1. CO⁺ + Cu + 2e⁻ fragmentation channel of gas-phase Cu(CO) under electron ionization: r2SCAN-D4//ωB97X-D3(BJ) (remark: not checked against measurements) thermochemical reaction threshold ΔE(0 K) 14.78 eV